rock salt YTe by DFT-PBEsol → net magnetization 0.00 μB/atom
MgHg2 (P4/nmm) by r2SCAN, for the best-conducting or the mean polarisation → energy ħω_pl of the lowest plasma resonance (highest-conductivity or mean polarisation) 8.26 eV